Computed values

[r²SCAN] (-111) surface of monoclinic ZrO2, originally clean, then F-substituted (O replaced by 2 F, 0.8 per nm²), recoil ejection of ZrF from the surface, kick along the outward surface normal applied to ZrF as a unit, bridging ligands included, 5 Zr-O, 1 Zr-F and 1 F-Zr surface bonds, Zr 1.15 Å beneath the topmost atom, 1.33 nm² supercell, T = 0 K: mean length of its Zr–O bonds with the surface prior to the kick = 2.13 Å, Zr–F distance (bond to the surface, before recoil) = 2.78 Å, F–Zr distance (bond to the surface, before recoil) = 2.16 Å, Zr–F distance inside the group before the recoil kick = 2.17 Å, net charge of the group from Bader analysis before the impulse = 1.91 e, pre-recoil Bader charge Q_B of the Zr that receives the kick = 2.69 e